Calculated properties

1. monoclinic BaSrBi₂O₂Se₃ (space group Cm, No. 8): DFT (r2SCAN) highest zone-centre vibration of the computed cell 548.7 cm⁻¹, energy of mixing from Sr2Bi2O2Se3 and Ba2Bi2O2Se3 in the C2/m structure 4.573 meV/atom
2. monoclinic Zn₂Sn₂GeO₈ (space group C2, No. 5): rigid-ion Morse (force field) highest zone-centre vibration of the computed cell 818.0 cm⁻¹